Simulation summary

Q: What does optB88-vdW//r2SCAN+rVV10 give for the reaction MoO2Br2 → MoOBr2* + O* at a full inhibitor layer of acetylacetone (enol) (bound by Hacac → C5H7O2* + ½ H2; 3.3 per nm²) on clean Mo(110) (1.54 nm² cell) (remark: not checked against measurements; its electronic state is in doubt)?
A: The reaction energy (from the separated reactants to the adsorbed products) is -0.96 eV.

Q: What does r2SCAN+rVV10//rev-vdW-DF2 give for the reaction Ru(C2H5)Cp(CO)2* → Ru(C2H5)Cp(CO)* + CO* on Ru(10-15) (remark: this method puts whole depositions too far uphill)?
A: The reaction energy (each species adsorbed separately) is -1.88 eV.